Simulation summary

We ran DFT (PBE) on cubic barium fluoride ((110) biaxial strain, ε = -3%) and found that its ρ is 4.856 g/cm3, its nearest-neighbor distance averaged over all atoms is 2.662 Å, its shortest center-to-vertex distance in the F coordination polyhedron is 2.662 Å, its maximum first-shell bond length around fluorine is 2.723 Å and its strain perpendicular to the (110) plane is 2.766 %. As measured, unstrained BaF2 (CaF2 type, Fm-3m) has a density of 4.893 g/cm³.
We ran r2SCAN meta-GGA on Ruddlesden-Popper Sr2ZrO4 (space group I4/mmm) and found that its ρ is 5.051 g/cm3, its nearest-neighbor distance averaged over all atoms is 2.172 Å, its a-axis lattice constant is 4.123 Å, its c lattice constant is 12.78 Å and its mean distance between the zirconium site and the 6 closest atoms is 2.077 Å.
When cubic perovskite strontium titanate ((110) biaxial strain, ε = +0.8%) is calculated with DFT (PBEsol), the ρ is 5.097 g/cm3, the nearest-neighbor distance averaged over all atoms is 2.111 Å, the shortest center-to-vertex distance in the O coordination polyhedron is 1.951 Å, the maximum first-shell bond length around oxygen is 1.964 Å and the strain perpendicular to the (110) plane is -0.498 %. When unstrained SrTiO3 (Pm-3m) is measured, the density is 5.123 g/cm³ (298 K).
When Sr2MgIrO6 (space group Fm-3m) (-2.4% biaxial strain in the (001) plane) is calculated with DFT (PBE) (remark: not the ground state), the ρ is 6.644 g/cm3, the nearest-neighbor distance averaged over all atoms is 2.091 Å, the shortest center-to-vertex distance in the Ir coordination polyhedron is 1.908 Å, the maximum first-shell bond length around iridium is 1.953 Å and the strain perpendicular to the (001) plane is 1.809 %.
We ran DFT (PBEsol) on rutile nickel fluoride and found that its ρ is 4.929 g/cm3, its nearest-neighbor distance averaged over all atoms is 1.981 Å, its a-axis lattice constant is 4.629 Å, its c lattice constant is 3.040 Å and its mean distance between the nickel site and the 6 closest atoms is 1.990 Å. When NiF2 (P42/mnm) is measured, the density is 4.72 g/cm³ (pycnometry in benzene) and a = 4.65, c = 3.08 Å (rutile).
We ran DFT (PBEsol) on rhombohedral Al4NiIrRu2 (space group #166) and found that its ρ is 9.030 g/cm3, its nearest-neighbor distance averaged over all atoms is 2.522 Å, its a-axis lattice constant is 4.181 Å, its c lattice constant is 20.45 Å and its mean distance between the iridium site and the 8 closest atoms is 2.568 Å.
We ran DFT (PBE) on GaBAsSb (space group P3m1) and found that its ρ is 5.667 g/cm3, its nearest-neighbor distance averaged over all atoms is 2.294 Å, its a-axis lattice constant is 3.353 Å, its c lattice constant is 8.341 Å and its mean distance between the boron site and the 4 closest atoms is 2.122 Å.
We ran DFT (PBE) on monoclinic Pd2PtVSi4 (space group #6) and found that its ρ is 8.018 g/cm3, its nearest-neighbor distance averaged over all atoms is 2.464 Å, its a-axis lattice constant is 5.696 Å, its length of lattice vector b is 3.263 Å, its c lattice constant is 6.366 Å and its β angle of the conventional unit cell is 90.44 deg.
We ran DFT (PBEsol) on Cd2PI (space group P3m1) and found that its ρ is 5.131 g/cm3, its nearest-neighbor distance averaged over all atoms is 2.593 Å, its a-axis lattice constant is 4.349 Å, its c lattice constant is 7.562 Å and its d_avg (Cd site to first-shell neighbours) is 2.497 Å.
We ran DFT (PBE) on In3PAsSb (space group P3m1) and found that its ρ is 5.152 g/cm3, its nearest-neighbor distance averaged over all atoms is 2.665 Å, its a-axis lattice constant is 4.426 Å, its c lattice constant is 10.87 Å and its mean distance between the indium site and the 4 closest atoms is 2.715 Å.
We ran DFT (PBE) on Fe6AlBiN2 (space group Fm-3m) and found that its ρ is 8.387 g/cm3, its nearest-neighbor distance averaged over all atoms is 2.111 Å, its a-axis lattice constant is 7.799 Å and its mean distance between the bismuth site and the 8 closest atoms is 2.757 Å.
We ran DFT (PBE) on trigonal Ga2InBAs4 (space group #156) and found that its ρ is 5.182 g/cm3, its nearest-neighbor distance averaged over all atoms is 2.374 Å, its a-axis lattice constant is 3.965 Å, its c lattice constant is 13.29 Å and its d_avg (As site to first-shell neighbours) is 2.437 Å.
We ran DFT (PBEsol) on monoclinic In2CdMgSc2O8 (space group #6) and found that its ρ is 5.278 g/cm3, its nearest-neighbor distance averaged over all atoms is 2.056 Å, its a-axis lattice constant is 6.062 Å, its length of lattice vector b is 3.426 Å, its c lattice constant is 9.076 Å and its β angle of the conventional unit cell is 102.8 deg.
We ran DFT (PBEsol) on K5CuSe3 (space group P-62m) and found that its ρ is 2.646 g/cm3, its nearest-neighbor distance averaged over all atoms is 2.859 Å, its a-axis lattice constant is 8.631 Å, its c lattice constant is 4.825 Å and its mean distance between the copper site and the 3 closest atoms is 2.395 Å.
We ran PBE+D3(BJ) on trigonal Ti2S2TeSe (space group #156) and found that its ρ is 4.934 g/cm3, its nearest-neighbor distance averaged over all atoms is 2.486 Å, its a-axis lattice constant is 3.462 Å, its c lattice constant is 23.75 Å and its mean distance between the titanium site and the 6 closest atoms is 2.532 Å.
We ran DFT (PBEsol) on orthorhombic TaTi (space group #65) and found that its ρ is 11.15 g/cm3, its nearest-neighbor distance averaged over all atoms is 2.807 Å, its a-axis lattice constant is 3.229 Å, its length of lattice vector b is 4.593 Å, its c lattice constant is 4.593 Å and its mean distance between the titanium site and the 8 closest atoms is 2.807 Å.
We ran r2SCAN meta-GGA on hexagonal molybdenum monoarsenide (space group #194) and found that its ρ is 8.776 g/cm3, its nearest-neighbor distance averaged over all atoms is 2.548 Å, its a-axis lattice constant is 3.349 Å, its c lattice constant is 13.31 Å and its mean distance between the arsenic site and the 6 closest atoms is 2.551 Å.
When cubic MnAu (space group #221) is calculated with DFT (PBEsol) (remark: not the ground state), the ρ is 13.35 g/cm3, the nearest-neighbor distance averaged over all atoms is 2.730 Å, the a-axis lattice constant is 3.153 Å and the mean distance between the manganese site and the 8 closest atoms is 2.730 Å. Measurements on it find a = 3.255 Å (β, CsCl type).
When BaPbTi2O6 (space group P4/mmm) is calculated with DFT (PBEsol), the ρ is 7.208 g/cm3, the nearest-neighbor distance averaged over all atoms is 2.132 Å, the a-axis lattice constant is 3.955 Å, the c lattice constant is 7.897 Å and the mean distance between the titanium site and the 6 closest atoms is 1.976 Å.
We ran r2SCAN meta-GGA on trigonal Cd2STe (space group #156) (ordered, space group P3m1, 12% unlike pairs) and found that its ρ is 5.303 g/cm3, its nearest-neighbor distance averaged over all atoms is 2.656 Å, its a-axis lattice constant is 4.402 Å and its c lattice constant is 28.70 Å.
We ran DFT (PBE) on tetragonal zirconium silicate (space group #115) and found that its ρ is 4.800 g/cm3, its nearest-neighbor distance averaged over all atoms is 1.884 Å, its a-axis lattice constant is 3.333 Å, its c lattice constant is 5.710 Å and its mean distance between the silicon site and the 4 closest atoms is 1.813 Å. In the lab, ZrSiO4 (zircon, I41/amd) shows a density of 4.65 g/cm³ (high-type zircon).
We ran DFT (PBE) on hexagonal CrTaN2 (space group #187) (remark: not the ground state) and found that its ρ is 11.13 g/cm3, its nearest-neighbor distance averaged over all atoms is 2.123 Å, its a-axis lattice constant is 2.870 Å, its c lattice constant is 5.458 Å and its mean distance between the chromium site and the 6 closest atoms is 2.098 Å.
When Sc2PbTe4 (space group Pnma) is calculated with DFT (PBE), the ρ is 6.148 g/cm3, the nearest-neighbor distance averaged over all atoms is 2.958 Å, the a-axis lattice constant is 13.46 Å, the length of lattice vector b is 4.218 Å, the c lattice constant is 15.37 Å and the mean distance between the tellurium site and the 3 closest atoms is 2.946 Å.
We ran DFT (PBEsol) on Ge2ScSbTe5 (space group Cm) and found that its ρ is 6.036 g/cm3, its nearest-neighbor distance averaged over all atoms is 2.812 Å, its a-axis lattice constant is 13.21 Å, its length of lattice vector b is 5.932 Å, its c lattice constant is 9.315 Å and its β angle of the conventional unit cell is 134.3 deg.